N2 adsorbed on Si(111), with one H on each top Si atom (coverage 0.87 per nm², intact) was studied in HSE06-D3//r²SCAN+rVV10 (remark: not checked against measurements), where its ΔE_ads (negative means binding) equals -0.09 eV.

Within vdW-DF2, HF on an otherwise clean Ru(0001) surface (molecularly adsorbed at 0.99 per nm²) (remark: the same calculation in r2SCAN+rVV10 missed its lab check) is found to have a ΔE_ads (negative means binding) of -0.17 eV.

Within rev-vdW-DF2, HF/t-WSi₂(112) (Si-terminated) (remark: this method missed its lab check) is found to have a binding energy to the surface (negative if bound) of -0.26 eV.

NO on the (111) surface of molybdenum was studied in rev-vdW-DF2 (remark: this method missed its lab check), where its binding energy to the surface (negative if bound) equals -3.55 eV and its E_form (ref. NH₃(g), H₂O(g), H₂(g)) equals 0.67 eV.

Al(CH3)3 adsorbed on Al-terminated θ-CuAl2(001) precovered with 4.1 CH3 per nm² (1.46 nm² cell) was studied in rev-vdW-DF2 (remark: this method missed its lab check on clean surfaces; the surface itself rearranges), where its binding energy to the surface (negative if bound) equals -1.03 eV and its adsorption energy difference from the bare surface (positive if weaker) equals -0.05 eV.

Within optB88-vdW//rev-vdW-DF2, SiH₄ adsorbed on the Cl-precovered Si-terminated C54-TiSi₂(111) surface (10.3 Cl/nm²) (surface cell area 1.36 nm²) (remark: the same calculation in rev-vdW-DF2 missed its lab check on clean surfaces; the surface itself rearranges; the layer rearranges into a lower form than its reference; the layer has a lower arrangement that the search missed; may include a further rebuilding of the surface) is found to have a binding energy to the surface (negative if bound) of -0.27 eV.

Within rev-vdW-DF2, EtI adsorbed on TiN(111), with a full layer of O in the places of the next N (molecularly adsorbed at 1.08 per nm²) (remark: not checked against measurements; an idealized termination) is found to have a ΔE_ads (negative means binding) of -0.35 eV.

Within rev-vdW-DF2, Al(C₂H₅)₂(CH₃) on Al-terminated Al₃Ti(110) (remark: this method missed its lab check; some starts fell apart, so it may be short-lived) is found to have a binding energy to the surface (negative if bound) of -1.09 eV and a formation energy with Al(s), CH₄(g) and H₂(g) as reference states of 2.52 eV.

Within ωB97M-V//r²SCAN+rVV10, atomic Cl adsorbed on Si0.5Ge0.5(100), with OH on each dimer's Si and H on its Ge, on alternate sides of the row (adsorbate density 0.82 nm^-2) (remark: not checked against measurements; one random arrangement of the alloy; a bond of the surface opens) is found to have a ΔE_ads (negative means binding) of -2.29 eV and an energy of adsorption from half an isolated Cl₂ molecule of -1.04 eV.

Within r²SCAN+rVV10//rev-vdW-DF2, MeCpH adsorbed on Ir(111) (MeCpH: 1-methylcyclopentadiene) (remark: the same calculation in rev-vdW-DF2 missed its lab check) is found to have a binding energy to the surface (negative if bound) of -2.93 eV and an E_form using CH₄ gas and H₂ gas as references of 4.38 eV.

pyrrole adsorbed on β-Si3N4(0001) with 6.0 F and 6.0 NH per nm² (coverage 0.67 per nm², intact) was studied in ωB97M-V//r²SCAN+rVV10 (remark: not checked against measurements), where its ΔE_ads (negative means binding) equals -0.48 eV.

Within HSE06-D3//r²SCAN+rVV10, iPrOH adsorbed on bare anatase TiO2(101) (molecularly adsorbed at 0.86 per nm²) is found to have a ΔE_ads (negative means binding) of -1.26 eV.

PhSH adsorbed on amorphous HfO2 with 6.7 OH per nm² (molecularly adsorbed at 0.84 per nm²) was studied in ωB97M-V//r²SCAN+rVV10 (remark: not checked against measurements; one small patch, and a learned potential made the glass), where its ΔE_ads (negative means binding) equals -1.10 eV.

Within HSE06-D3//r²SCAN+rVV10, Hf(MeCp)2Me(OMe) adsorbed on amorphous Si2N2O with 1.7 NH2, 3.4 OH and 3.4 NH per nm² (molecularly adsorbed at 0.85 per nm²) (remark: not checked against measurements; one small patch, and a learned potential made the glass; the surface is metastable, as it has a lower form) is found to have a ΔE_ads (negative means binding) of -1.23 eV.

Within RPBE-D3//r²SCAN+rVV10, GeH₄ on an a-SiO₂ surface with an OH density of 4.1 nm⁻² (molecularly adsorbed at 0.69 per nm²) (remark: the same calculation in r2SCAN+rVV10 missed its lab check; one small patch, and a learned potential made the glass; the surface is metastable, as it has a lower form) is found to have a ΔE_ads (negative means binding) of -0.32 eV.

Within rev-vdW-DF2, HNEtMe adsorbed on bare NiSi(010), in the setting Pnma, whose b is the shortest axis (molecularly adsorbed at 0.89 per nm²) (remark: not checked against measurements; may include a relaxation of the slab itself; the thin slab distorts; the surface is metastable, as it has a lower form) is found to have a ΔE_ads (negative means binding) of -1.59 eV.